Q: What does r2SCAN+rVV10 give for the band of the rock of CH3 bonded to N (mixed with the rock of CH3 bonded to C; the higher in wavenumber of 2 such; 3 modes per cell) at the reacting site before the step O-H* + O-Hf(NEtMe)3* → (O)2Hf(NEtMe)2* + HNEtMe (earlier: Hf(NEtMe)4 binds at O-H and loses NEtMe as HNEtMe) on SiO2 (amorphous, surface OH: 4.1 nm⁻²) (cell area 1.5 nm²) (remark: such values missed their lab check in r2SCAN+rVV10; one small patch, and a learned potential made the glass)?
A: The intensity-weighted band center in the harmonic approximation is 1241 cm⁻¹.